r2SCAN gives ScSi (Immm, no. 71) a density of 3.22 g/cm³, an energy relative to competing phases of 84 meV per atom, an atomisation energy per atom of 5.13 eV/atom and a density of states at the Fermi level of 0.46 per eV per atom. In the lab, ScSi (CrB type, Cmcm) shows a density of 3.36 g/cm³.
r2SCAN+U+rVV10 gives Fe3Sb2O7Br (R3m) a net magnetization after relaxing the spin orientations of 0.00 T and a m_net per magnetic atom (spins free to rotate) of 0.00 μ_B.